Calculated properties

compound  symmetry  system  functional  remark  result
cubic cobalt aluminide  Pm-3m  strained along the (110) plane normal, no lateral cell relaxation  DFT-r2SCAN  run without spin, though a magnetic state lies lower at the highest stress; past the first instability in r2SCAN  stiffness of the softest long-wavelength acoustic wave (at 15% tensile strain) -3.3 GPa; stiffness of the softest long-wavelength acoustic wave (at 18% tensile strain) -13.6 GPa; stiffness of the softest long-wavelength acoustic wave (at 21% tensile strain) -20.3 GPa
orthorhombic titanium disilicide  Cmcm  C49 structure, axes a < c < b, uniaxial tension along [100], other stresses relaxed  DFT-r2SCAN  past the first instability in r2SCAN  stiffness of the softest long-wavelength acoustic wave (at 15% tensile strain) -14.5 GPa